Computed values

formula	space group	theory	result
BeZn3Se4	P-43m, cubic	a calculation of effective masses (r2SCAN on HSE06's structure, without spin-orbit coupling)	m*_DOS,e 0.16 m₀; density of states effective mass of holes mdh 2.55 m₀; average effective mass of holes 0.76 m₀; closest approach in energy of the next band to the lowest conduction band in the vicinity of the CBM 0.88 eV; electron effective mass in the lightest direction 0.17 m₀; m*e along the heaviest axis 0.17 m₀
Ag2ZnGeS4	I-42m	r2SCAN+rVV10	m*_DOS,e 0.19 m₀; density of states effective mass of holes mdh 2.03 m₀; closest approach in energy of the next band to the lowest conduction band in the vicinity of the CBM 1.88 eV; electron effective mass in the lightest direction 0.18 m₀; m*e along the heaviest axis 0.24 m₀; energy separation between the CBM and the opposite-spin conduction band edge 0.00 eV